{"compound": "protolytic elimination of H₂ from SiH₄ + HCl to form SiH₃Cl in the gas phase", "method": "transition-state theory with Eckart tunneling on r2SCAN-D4//ωB97X-D3(BJ)", "remark": "the same calculation in ωB97M-V missed its lab check on rates", "log10 of the bimolecular rate constant in cm³/(molecule·s) at 100 °C (high-pressure limit)": -31.0, "log10 of the bimolecular rate constant in cm³/(molecule·s) at 200 °C (high-pressure limit)": -26.9, "log10 of the bimolecular rate constant in cm³/(molecule·s) at 300 °C (high-pressure limit)": -24.2, "log10 of the bimolecular rate constant in cm³/(molecule·s) at 400 °C (high-pressure limit)": -22.3}
{"compound": "ligand redistribution AlH(CH₃)₂(g) + BCl₃(g) → AlH(CH₃)Cl(g) + BCl₂CH₃(g)", "method": "transition-state theory with Eckart tunneling on PBE0-D3(BJ)//ωB97X-D3(BJ)", "remark": "not checked against measurements; overstated, as the saddle lies below the reactants", "log10 of the bimolecular rate constant in cm³/(molecule·s) at 100 °C (high-pressure limit)": -15.2, "log10 of the bimolecular rate constant in cm³/(molecule·s) at 200 °C (high-pressure limit)": -15.1, "log10 of the bimolecular rate constant in cm³/(molecule·s) at 300 °C (high-pressure limit)": -14.9, "log10 of the bimolecular rate constant in cm³/(molecule·s) at 400 °C (high-pressure limit)": -14.8}
{"compound": "protolytic elimination of HI from TaI₅ + CH₃OH to form Ta(CH₃O)I₄ in the gas phase", "method": "transition-state theory with Eckart tunneling on r2SCAN-D4//ωB97X-D3(BJ)", "remark": "the same calculation in ωB97M-V missed its lab check on rates", "log10 of the bimolecular rate constant in cm³/(molecule·s) at 100 °C (high-pressure limit)": -12.9, "log10 of the bimolecular rate constant in cm³/(molecule·s) at 200 °C (high-pressure limit)": -13.1, "log10 of the bimolecular rate constant in cm³/(molecule·s) at 300 °C (high-pressure limit)": -13.3, "log10 of the bimolecular rate constant in cm³/(molecule·s) at 400 °C (high-pressure limit)": -13.3}
{"compound": "gas-phase ligand exchange Ir(MeCp)(cod) + Al(CH3)3 → Ir(CH3)(cod) + Al(MeCp)(CH3)2", "system": "cod: 1,5-cyclooctadiene", "method": "transition-state theory with Eckart tunneling on ωB97M-V//ωB97X-D3(BJ)", "remark": "not checked against measurements; in ωB97M-V at 300 °C it's limited by the products' separation, so only an upper bound; part of the path wasn't followed, so the barrier may be higher", "log10 of the bimolecular rate constant in cm³/(molecule·s) at 100 °C (high-pressure limit)": -34.2, "log10 of the bimolecular rate constant in cm³/(molecule·s) at 200 °C (high-pressure limit)": -28.6, "log10 of the bimolecular rate constant in cm³/(molecule·s) at 300 °C (high-pressure limit)": -25.0, "log10 of the bimolecular rate constant in cm³/(molecule·s) at 400 °C (high-pressure limit)": -22.5}
{"compound": "gas-phase reaction Ru(C2H5)Cp(CO)2 + Si(OH)4 → Ru(OSi(OH)3)(C2H5)(CO)2 + CpH", "system": "second reactant: a molecular model of a silanol, in a model with no Si-H; surface modeled: silica", "method": "transition-state theory with Eckart tunneling on PBE0-D3(BJ)//ωB97X-D3(BJ)", "remark": "not checked against measurements; another of the model's groups binds in the highest saddle, which may lie too low; part of the path wasn't followed, so the barrier may be higher", "log10 of the bimolecular rate constant in cm³/(molecule·s) at 100 °C (high-pressure limit)": -32.2, "log10 of the bimolecular rate constant in cm³/(molecule·s) at 200 °C (high-pressure limit)": -28.9, "log10 of the bimolecular rate constant in cm³/(molecule·s) at 300 °C (high-pressure limit)": -26.7, "log10 of the bimolecular rate constant in cm³/(molecule·s) at 400 °C (high-pressure limit)": -25.2}
{"compound": "oxidative addition reaction IrH(CO)₃ + HCl → IrH₂Cl(CO)₃ in the gas phase", "method": "transition-state theory with Eckart tunneling on r2SCAN-D4//ωB97X-D3(BJ)", "remark": "the same calculation in ωB97M-V missed its lab check on rates; may be far slower at low pressure", "log10 of the bimolecular rate constant in cm³/(molecule·s) at 100 °C (high-pressure limit)": -16.7, "log10 of the bimolecular rate constant in cm³/(molecule·s) at 200 °C (high-pressure limit)": -16.0, "log10 of the bimolecular rate constant in cm³/(molecule·s) at 300 °C (high-pressure limit)": -15.5, "log10 of the bimolecular rate constant in cm³/(molecule·s) at 400 °C (high-pressure limit)": -15.1}
{"compound": "the gas-phase protolysis MoOCl4 + H2O2 → MoO(OOH)Cl3 + HCl", "method": "transition-state theory with Eckart tunneling on CCSD(T)//ωB97X-D3(BJ)", "remark": "the same calculation in ωB97M-V missed its lab check on rates; its basis overbinds saddles with such heavy atoms, so the barrier is probably too low", "log10 of the bimolecular rate constant in cm³/(molecule·s) at 100 °C (high-pressure limit)": -18.1, "log10 of the bimolecular rate constant in cm³/(molecule·s) at 200 °C (high-pressure limit)": -17.3, "log10 of the bimolecular rate constant in cm³/(molecule·s) at 300 °C (high-pressure limit)": -16.7, "log10 of the bimolecular rate constant in cm³/(molecule·s) at 400 °C (high-pressure limit)": -16.2}
{"compound": "the gas-phase protolysis SiH2I2 + HI → SiHI3 + H2", "method": "transition-state theory with Eckart tunneling on CCSD(T)//ωB97X-D3(BJ)", "remark": "the same calculation in ωB97M-V missed its lab check on rates; its basis overbinds saddles with such heavy atoms, so the barrier is probably too low", "log10 of the bimolecular rate constant in cm³/(molecule·s) at 100 °C (high-pressure limit)": -36.0, "log10 of the bimolecular rate constant in cm³/(molecule·s) at 200 °C (high-pressure limit)": -31.1, "log10 of the bimolecular rate constant in cm³/(molecule·s) at 300 °C (high-pressure limit)": -27.9, "log10 of the bimolecular rate constant in cm³/(molecule·s) at 400 °C (high-pressure limit)": -25.6}
{"compound": "the gas-phase protolysis Si(CH3)3(N(CH3)2) + N2H4 → Si(CH3)2(N(CH3)2)(NHNH2) + CH4", "method": "transition-state theory with Eckart tunneling on r2SCAN-D4//ωB97X-D3(BJ)", "remark": "the same calculation in ωB97M-V missed its lab check on rates", "log10 of the bimolecular rate constant in cm³/(molecule·s) at 100 °C (high-pressure limit)": -40.2, "log10 of the bimolecular rate constant in cm³/(molecule·s) at 200 °C (high-pressure limit)": -34.9, "log10 of the bimolecular rate constant in cm³/(molecule·s) at 300 °C (high-pressure limit)": -31.4, "log10 of the bimolecular rate constant in cm³/(molecule·s) at 400 °C (high-pressure limit)": -29.0}
{"compound": "gas-phase oxidative addition CoCp(CO) + CH4 → CoH(CH3)Cp(CO)", "method": "transition-state theory with Eckart tunneling on ωB97M-V//ωB97X-D3(BJ)", "remark": "this method missed its lab check on rates; needs a change of spin, so may be far slower; may be far slower at low pressure", "log10 of the high-pressure-limit rate constant (cm³ molecule⁻¹ s⁻¹) for the singlet pathway at 100 °C": -26.6, "log10 of the high-pressure-limit rate constant (cm³ molecule⁻¹ s⁻¹) for the singlet pathway at 200 °C": -23.9, "log10 of the high-pressure-limit rate constant (cm³ molecule⁻¹ s⁻¹) for the singlet pathway at 300 °C": -22.1, "log10 of the high-pressure-limit rate constant (cm³ molecule⁻¹ s⁻¹) for the singlet pathway at 400 °C": -20.8}
{"compound": "ligand redistribution SiCl(CH₃)₃(g) + Si₂H₆(g) → SiHCl(CH₃)₂(g) + CH₃SiH₂SiH₃(g)", "method": "transition-state theory with Eckart tunneling on r2SCAN-D4//ωB97X-D3(BJ)", "remark": "not checked against measurements", "log10 of the bimolecular rate constant in cm³/(molecule·s) at 100 °C (high-pressure limit)": -52.8, "log10 of the bimolecular rate constant in cm³/(molecule·s) at 200 °C (high-pressure limit)": -44.8, "log10 of the bimolecular rate constant in cm³/(molecule·s) at 300 °C (high-pressure limit)": -39.6, "log10 of the bimolecular rate constant in cm³/(molecule·s) at 400 °C (high-pressure limit)": -35.9}
{"compound": "the gas-phase addition MoOF4 + CH3OH → Mo(CH3O)(OH)F4", "method": "transition-state theory with Eckart tunneling on CCSD(T)//ωB97X-D3(BJ) (ωB97X-V for some structures)", "remark": "not checked against measurements; may be far slower at low pressure; its basis overbinds saddles with such heavy atoms, so the barrier is probably too low", "log10 of the bimolecular rate constant in cm³/(molecule·s) at 100 °C (high-pressure limit)": -26.6, "log10 of the bimolecular rate constant in cm³/(molecule·s) at 200 °C (high-pressure limit)": -24.1, "log10 of the bimolecular rate constant in cm³/(molecule·s) at 300 °C (high-pressure limit)": -22.4, "log10 of the bimolecular rate constant in cm³/(molecule·s) at 400 °C (high-pressure limit)": -21.2}
{"compound": "gas-phase protolysis CoCp(CO)2 + HCl → CoCl(CO)2 + CpH", "method": "transition-state theory with Eckart tunneling on ωB97M-V//ωB97X-D3(BJ)", "remark": "this method missed its lab check on rates; needs a change of spin, so may be far slower", "common logarithm of the limiting high-pressure second-order rate constant in cm³/(molecule·s) at 100 °C via the triplet pathway": -19.9, "common logarithm of the limiting high-pressure second-order rate constant in cm³/(molecule·s) at 200 °C via the triplet pathway": -18.3, "common logarithm of the limiting high-pressure second-order rate constant in cm³/(molecule·s) at 300 °C via the triplet pathway": -17.2, "common logarithm of the limiting high-pressure second-order rate constant in cm³/(molecule·s) at 400 °C via the triplet pathway": -16.4}
{"compound": "addition CrO₂Cl₂(g) + CH₃OH(g) → CrO(CH₃O)(OH)Cl₂(g)", "method": "transition-state theory with Eckart tunneling on r2SCAN-D4//ωB97X-D3(BJ)", "remark": "not checked against measurements; may be far slower at low pressure", "log10 of the bimolecular rate constant in cm³/(molecule·s) at 100 °C (high-pressure limit)": -28.1, "log10 of the bimolecular rate constant in cm³/(molecule·s) at 200 °C (high-pressure limit)": -25.3, "log10 of the bimolecular rate constant in cm³/(molecule·s) at 300 °C (high-pressure limit)": -23.4, "log10 of the bimolecular rate constant in cm³/(molecule·s) at 400 °C (high-pressure limit)": -22.1}
{"compound": "oxidative addition reaction Ru(CH₂CHCHCH₂)(CO)₂ + Si₂H₆ → Ru(CH₂CHCHCH₂)(SiH₃)₂(CO)₂ in the gas phase", "method": "transition-state theory with Eckart tunneling on r2SCAN-D4//ωB97X-D3(BJ)", "remark": "the same calculation in ωB97M-V missed its lab check on rates; overstated, as the saddle lies below the reactants; may be far slower at low pressure", "log10 of the bimolecular rate constant in cm³/(molecule·s) at 100 °C (high-pressure limit)": -12.0, "log10 of the bimolecular rate constant in cm³/(molecule·s) at 200 °C (high-pressure limit)": -12.7, "log10 of the bimolecular rate constant in cm³/(molecule·s) at 300 °C (high-pressure limit)": -13.1, "log10 of the bimolecular rate constant in cm³/(molecule·s) at 400 °C (high-pressure limit)": -13.4}
{"compound": "formation of NiCl and CH₃Cl from NiCl₂ and CH₃ via gas-phase abstraction", "method": "transition-state theory with Eckart tunneling on r2SCAN-D4//ωB97X-D3(BJ)", "remark": "not checked against measurements; overstated, as the saddle lies below the reactants", "log10 of the bimolecular rate constant in cm³/(molecule·s) at 100 °C (high-pressure limit)": -18.8, "log10 of the bimolecular rate constant in cm³/(molecule·s) at 200 °C (high-pressure limit)": -16.8, "log10 of the bimolecular rate constant in cm³/(molecule·s) at 300 °C (high-pressure limit)": -15.5, "log10 of the bimolecular rate constant in cm³/(molecule·s) at 400 °C (high-pressure limit)": -14.6}